compound & symmetry & method & density of electronic states g(E) within roughly 0.4 eV on either side of the Fermi level [states/eV per atom] \\
\hline
ordered W0.5Mo0.5C & P-6, #174 & r2SCAN & 0.206 \\